Simulation summary

formula	symmetry	system	functional	remark	result
vanadium on W's site beside O on Se's site in free-standing monolayer 2H-WSe2	-	-	HSE06	such sites, shapes and spins missed their lab check	d_min(V–O) in charge state 0 1.97 angstrom; Bader (QTAIM) charge of the V atom, q = 0 1.41 e; d_min(O–V) in charge state 0 1.97 angstrom; Bader (QTAIM) charge of the O atom, q = 0 -1.18 e; spin magnetic moment per supercell, charge state -1 0.0 Bohr magnetons; d_min(V–O) in charge state -1 2.00 angstrom
rhombohedral indium gallium zinc oxide	#160	vanadium-on-In substitution	HSE06	-	nearest-neighbour distance dNN of V (neighbour: O), charge +2 1.73 angstrom; displacement of V from the lattice site in charge state +2 0.28 angstrom; nearest-neighbour distance dNN of V (neighbour: O), charge +1 1.92 angstrom; displacement of V from the lattice site in charge state +1 0.03 angstrom; nearest-neighbour distance dNN of V (neighbour: O), charge 0 2.05 angstrom; displacement of V from the lattice site in charge state 0 0.01 angstrom
alpha-tin monoxide	#129	vanadium-on-Sn substitution	HSE06	-	nearest-neighbour distance dNN of V (neighbour: O), charge 0 1.98 angstrom; displacement of V from the lattice site in charge state 0 0.50 angstrom
alpha-quartz silica	#154	vanadium-on-Si substitution	DD-RSH-CAM	-	nearest-neighbour distance dNN of V (neighbour: O), charge +1 1.66 angstrom; displacement of V from the lattice site in charge state +1 0.03 angstrom; nearest-neighbour distance dNN of V (neighbour: O), charge 0 1.74 angstrom; displacement of V from the lattice site in charge state 0 0.09 angstrom; nearest-neighbour distance dNN of V (neighbour: O), charge -1 1.84 angstrom; displacement of V from the lattice site in charge state -1 0.14 angstrom
bromellite (beryllium oxide)	-	vanadium-on-Be substitution	HSE06	-	nearest-neighbour distance dNN of V (neighbour: O), charge 0 1.93 angstrom; displacement of V from the lattice site in charge state 0 0.23 angstrom; nearest-neighbour distance dNN of V (neighbour: O), charge -2 1.97 angstrom; displacement of V from the lattice site in charge state -2 0.16 angstrom; nearest-neighbour distance dNN of V (neighbour: O), charge -3 1.97 angstrom; displacement of V from the lattice site in charge state -3 0.19 angstrom
α-alumina	#167	vanadium-on-Al substitution	HSE06	-	nearest-neighbour distance dNN of V (neighbour: O), charge -1 2.01 angstrom; displacement of V from the lattice site in charge state -1 0.00 angstrom
rhombohedral PZT 50/50	#160	vanadium-on-Zr substitution	DD-RSH-CAM	-	nearest-neighbour distance dNN of V (neighbour: O), charge -2 2.11 angstrom; displacement of V from the lattice site in charge state -2 0.13 angstrom; nearest-neighbour distance dNN of V (neighbour: O), charge -3 2.10 angstrom; displacement of V from the lattice site in charge state -3 0.13 angstrom
rocksalt magnesium oxide	-	vanadium-on-Mg substitution	HSE06	-	nearest-neighbour distance dNN of V (neighbour: O), charge 0 2.14 angstrom; displacement of V from the lattice site in charge state 0 0.00 angstrom